Calculated properties

monoclinic hafnium(IV) oxide (P21/c, monoclinic), pair made of Nb at the Hf position and Mg at the Hf position (Nb_Hf–Mg_Hf), charge -2, spin 1/2, about C1 symmetry, nucleus: Nb with 7 O at 1.92 to 2.31 Å, part of the defect and with the most spin
functional: DD-PBE0 on HSE06 geometries
remark: transition-metal guests' couplings missed their lab check; the orbital term is left out, and may be large
dipolar ⁹³Nb hyperfine coupling T (A∥ = A_iso + 2T): 111 MHz

monoclinic ZrO2 (P21/c), Nb on Zr's site next to a vacancy of O, charge 0, spin 1/2, on the O site with 4 Zr at a mean 2.21 Å, about C1 symmetry, nucleus: Nb with 6 O at 2.04 to 2.26 Å, part of the defect and with the most spin
functional: PBEsol on HSE06 geometries
remark: transition-metal guests' couplings missed their lab check; the orbital term is left out, and may be large
dipolar ⁹³Nb hyperfine coupling T (A∥ = A_iso + 2T): -74.1 MHz